a single Hf adatom at a close-packed step of Pt(100) | GGA-PBEsol (remark: the same calculation in r2SCAN+rVV10 missed its lab check on metal adatoms; the adatom is metastable, as it's lower once it enters or rearranges the surface) | E_ads at the step foot (vs. free atom, negative = bound) -10.237 eV